DFT results

Sc5Co2Au (Fmmm), Cu substituting for Au, 1 in 4 by PBEsol → electronic density of states near the Fermi level (within about 0.4 eV) 1.020 states/eV per atom
AuSb2F12 (P-1), neutral F vacancy (site 4 of 6), 30-atom cell by HSE06+D3(BJ) (remark: doubtful: the average over energy may be far from the value at the Fermi level itself, and can even change the other way) → electronic density of states near the Fermi level (within about 0.4 eV) 0.179 states/eV per atom